Computed values

1. B2 MgAg (Pm-3m), cell and coordinates from the r²SCAN meta-GGA: LAK + Boltzmann transport with a constant relaxation time (remark: the same calculation in r2SCAN missed its lab check on Hall coefficients for a constant mean free path) normal Hall coefficient at 295 K (low field, negative for n-type conduction) -0.028 ×10⁻¹⁰ m³/C
2. Hf2Pd (Fd-3m), cell and coordinates from the r²SCAN meta-GGA: PBEsol + Boltzmann transport with a constant mean free path (remark: the same calculation in r2SCAN missed its lab check; it has a gap, or nearly one, in some functional, so may be no metal) normal Hall coefficient at 295 K (low field, negative for n-type conduction) 5.41 ×10⁻¹⁰ m³/C
3. L21 ScNi2Ga, cell and coordinates from the r²SCAN meta-GGA: r²SCAN + Boltzmann transport with a constant relaxation time (remark: this method missed its lab check on Hall coefficients for a constant mean free path) normal Hall coefficient at 295 K (low field, negative for n-type conduction) 0.847 ×10⁻¹⁰ m³/C
4. SrPd3O4 (Pm-3n), r2SCAN structure: r²SCAN + Boltzmann transport with a constant relaxation time (remark: this method missed its lab check on Hall coefficients for a constant mean free path; it has a gap, or nearly one, in some functional, so may be no metal) normal Hall coefficient at 295 K (low field, negative for n-type conduction) 28.0 ×10⁻¹⁰ m³/C
5. Li2Ta3N5 (C2/m), r2SCAN-relaxed structure, b < c < a: HSE06 + Boltzmann transport with a constant relaxation time (remark: the same calculation in r2SCAN missed its lab check on Hall coefficients for a constant mean free path; so anisotropic that a polycrystal's value can lie far from the mean) low-field ordinary Hall constant at 295 K, averaged over field directions (positive if hole-like) -3.46 ×10⁻¹⁰ m³/C
6. Cs5Cd2Tl11 (Amm2), DFT-r2SCAN optimised structure, a0 < c0 < b0: PBEsol + Boltzmann transport with a constant relaxation time (remark: the same calculation in r2SCAN missed its lab check on Hall coefficients for a constant mean free path; so anisotropic that a polycrystal's value can lie far from the mean) ordinary low-field Hall coefficient RH for B ∥ a at 295 K (negative for electrons) 13.9 ×10⁻¹⁰ m³/C, ordinary RH at 295 K (H ∥ b, low-field limit, negative if electron-like) 21.9 ×10⁻¹⁰ m³/C, ordinary Hall coefficient R0 in the low-field limit (T = 295 K, H ∥ c, negative for electrons) 14.1 ×10⁻¹⁰ m³/C, low-field ordinary Hall constant at 295 K, averaged over field directions (positive if hole-like) 16.6 ×10⁻¹⁰ m³/C
7. Li2RhGa (F-43m), r2SCAN structure: LAK + Boltzmann transport with a constant relaxation time (remark: the same calculation in r2SCAN missed its lab check on Hall coefficients for a constant mean free path; the mean Hall coefficient's sign depends on the scattering that is assumed) normal Hall coefficient at 295 K (low field, negative for n-type conduction) 0.139 ×10⁻¹⁰ m³/C
8. WC-type niobium nitride (P-6m2), cell and coordinates from the r²SCAN meta-GGA: r²SCAN + Boltzmann transport with a constant mean free path (remark: this method missed its lab check) ordinary low-field Hall coefficient RH for B ∥ a at 295 K (negative for electrons) 52.7 ×10⁻¹⁰ m³/C, ordinary Hall coefficient R0 in the low-field limit (T = 295 K, H ∥ c, negative for electrons) 35.1 ×10⁻¹⁰ m³/C, low-field ordinary Hall constant at 295 K, averaged over field directions (positive if hole-like) 46.8 ×10⁻¹⁰ m³/C
9. BaSb2 (P21/m), relaxed using the r2SCAN functional, b the shortest axis and c the longest: PBEsol + Boltzmann transport with a constant relaxation time (remark: the same calculation in r2SCAN missed its lab check on Hall coefficients for a constant mean free path; without dispersion, so weakly bound layers or chains may lie too far apart) low-field ordinary Hall constant at 295 K, averaged over field directions (positive if hole-like) -48.2 ×10⁻¹⁰ m³/C
10. RbGa7 (R-3m), cell and coordinates from the r²SCAN meta-GGA: r²SCAN + Boltzmann transport with a constant relaxation time (remark: this method missed its lab check on Hall coefficients for a constant mean free path; a component's sign depends on the scattering that is assumed; so anisotropic that a polycrystal's value can lie far from the mean) ordinary low-field Hall coefficient RH for B ∥ a at 295 K (negative for electrons) -37.0 ×10⁻¹⁰ m³/C, ordinary Hall coefficient R0 in the low-field limit (T = 295 K, H ∥ c, negative for electrons) 23.4 ×10⁻¹⁰ m³/C, low-field ordinary Hall constant at 295 K, averaged over field directions (positive if hole-like) -16.8 ×10⁻¹⁰ m³/C
11. delafossite CoPdO2 (R-3m), r2SCAN structure: LAK + Boltzmann transport with a constant mean free path (remark: the same calculation in r2SCAN missed its lab check; the mean Hall coefficient's sign depends on the scattering that is assumed; so anisotropic that a polycrystal's value can lie far from the mean; numerically unsure, as it hardly conducts in one direction) ordinary low-field Hall coefficient RH for B ∥ a at 295 K (negative for electrons) -1.33 ×10⁻¹⁰ m³/C, ordinary Hall coefficient R0 in the low-field limit (T = 295 K, H ∥ c, negative for electrons) -2.44 ×10⁻¹⁰ m³/C, low-field ordinary Hall constant at 295 K, averaged over field directions (positive if hole-like) -1.70 ×10⁻¹⁰ m³/C
12. L21 YPd2In: r²SCAN + Boltzmann transport with electron-phonon scattering (remark: this method missed its lab check on Hall coefficients for a constant mean free path; the lattice has imaginary phonons at 295 K in one or more functionals; may not be converged; the functionals disagree on the Hall coefficient's sign; the phonons aren't converged) normal Hall coefficient at 295 K (low field, negative for n-type conduction) 0.173 ×10⁻¹⁰ m³/C, phonon-limited Hall mobility μH at 295 K 0.77 cm² V⁻¹ s⁻¹
13. hexagonal close-packed osmium, cell and coordinates from the r²SCAN meta-GGA: LAK + Boltzmann transport with a constant relaxation time (remark: the same calculation in r2SCAN missed its lab check on Hall coefficients for a constant mean free path; the mean Hall coefficient's sign depends on the scattering that is assumed) ordinary low-field Hall coefficient RH for B ∥ a at 295 K (negative for electrons) 0.152 ×10⁻¹⁰ m³/C, ordinary Hall coefficient R0 in the low-field limit (T = 295 K, H ∥ c, negative for electrons) -0.351 ×10⁻¹⁰ m³/C, low-field ordinary Hall constant at 295 K, averaged over field directions (positive if hole-like) -0.016 ×10⁻¹⁰ m³/C
14. orthorhombic dinickel germanide, relaxed using the r2SCAN functional, b the shortest axis and c the longest: PBEsol + Boltzmann transport with a constant relaxation time (remark: the same calculation in r2SCAN missed its lab check on Hall coefficients for a constant mean free path; the mean Hall coefficient's sign depends on the scattering that is assumed) ordinary low-field Hall coefficient RH for B ∥ a at 295 K (negative for electrons) 0.905 ×10⁻¹⁰ m³/C, ordinary RH at 295 K (H ∥ b, low-field limit, negative if electron-like) -2.61 ×10⁻¹⁰ m³/C, ordinary Hall coefficient R0 in the low-field limit (T = 295 K, H ∥ c, negative for electrons) 2.78 ×10⁻¹⁰ m³/C, low-field ordinary Hall constant at 295 K, averaged over field directions (positive if hole-like) 0.357 ×10⁻¹⁰ m³/C
15. ScIr3Si7 (R-3c), cell and coordinates from the r²SCAN meta-GGA: r²SCAN + Boltzmann transport with a constant relaxation time (remark: this method missed its lab check on Hall coefficients for a constant mean free path; its Fermi surface is small, so slight doping could change this greatly; the mean Hall coefficient's sign depends on the scattering that is assumed) ordinary low-field Hall coefficient RH for B ∥ a at 295 K (negative for electrons) 179 ×10⁻¹⁰ m³/C, ordinary Hall coefficient R0 in the low-field limit (T = 295 K, H ∥ c, negative for electrons) 39.6 ×10⁻¹⁰ m³/C, low-field ordinary Hall constant at 295 K, averaged over field directions (positive if hole-like) 133 ×10⁻¹⁰ m³/C
16. CaIr2B2 (Fddd), r2SCAN structure, axes a < b < c: HSE06 + Boltzmann transport with a constant mean free path (remark: the same calculation in r2SCAN missed its lab check; the mean Hall coefficient's sign depends on the scattering that is assumed; so anisotropic that a polycrystal's value can lie far from the mean) ordinary low-field Hall coefficient RH for B ∥ a at 295 K (negative for electrons) 16.7 ×10⁻¹⁰ m³/C, ordinary RH at 295 K (H ∥ b, low-field limit, negative if electron-like) 7.27 ×10⁻¹⁰ m³/C, ordinary Hall coefficient R0 in the low-field limit (T = 295 K, H ∥ c, negative for electrons) -15.4 ×10⁻¹⁰ m³/C, low-field ordinary Hall constant at 295 K, averaged over field directions (positive if hole-like) 2.88 ×10⁻¹⁰ m³/C